Simulation summary

With r2SCAN, we obtain for orthorhombic Y7Mg2Co2 (Imm2) a bulk modulus of 44 GPa. With r2SCAN, we obtain for tetragonal Rh2ZrGa (I4/mmm) a bulk modulus of 197 GPa. With r2SCAN, we obtain for monoclinic CoCr2Se3S (Cm) a bulk modulus of 68 GPa. Calculations on rhombohedral Ba6Pt2Ag (R3) with r2SCAN yield a bulk modulus of 17 GPa. With r2SCAN, we obtain for Ca4P6O19 (P-1) a bulk modulus of 69 GPa. Calculations on triclinic Bi4MgO8 (P-1) with r2SCAN yield a bulk modulus of 88 GPa. With r2SCAN, we obtain for orthorhombic WMoNiB2 (Imm2) a bulk modulus of 332 GPa. With r2SCAN+rVV10, we obtain for Y2S3 (Ia-3) a bulk modulus of 70 GPa. Calculations on 1T-HfS2 (P-3m1) with r2SCAN+rVV10 yield a bulk modulus of 39 GPa. Measurements on it find a bulk modulus of 31.9 GPa. With r2SCAN+U, we obtain for MnCrTi(PO4)3 (R3c) a bulk modulus of 147 GPa. Calculations on cubic SrPt4Si12 (Im-3) with r2SCAN yield a bulk modulus of 135 GPa. With r2SCAN, we obtain for tetragonal Ti2Ni2InBi (I-42d) a bulk modulus of 124 GPa. Calculations on tetragonal TiVSn (I4/mmm) with r2SCAN yield a bulk modulus of 106 GPa. Calculations on Ca2CoIr (R3m) with r2SCAN+rVV10 yield a bulk modulus of 41 GPa. With r2SCAN+rVV10, we obtain for ICl3 (P-1) a bulk modulus of 12 GPa. Calculations on Y6ZnS5 (C2/m) with r2SCAN yield a bulk modulus of 85 GPa.